Computed values

ScPt5Al2 [I4/mmm, no. 139], in the YPt5Al2 lattice by DFT (PBEsol) -> softest optical mode frequency at q = 0 (negative if unstable) 68.34 cm-1
CaPdCuP2 [I-4m2] by DFT (PBEsol) -> softest optical mode frequency at q = 0 (negative if unstable) 96.89 cm-1, ρph(300 K) in the ab plane 16.88 μΩ·cm, phonon-limited resistivity along the c axis at room temperature 12.19 μΩ·cm, dimensionless electron–phonon coupling λel-ph 0.254, electron MFP at room temperature 12.81 nm